DFT results

r²SCAN + T-matrix and Boltzmann transport gives O_i in zinc-blende BN (charge +1, 1 unpaired electron, no free-carrier scattering, 1e20 defects/cm³) (remark: this method missed its lab check on dopants that give free carriers; the defect's scattering is probably a little low; leaves out scattering by the defect's spin or reorientation) a reduction of the lattice thermal conductivity at 300 K of 46 % and an added thermal resistivity at 300 K of 1.0 m K/kW.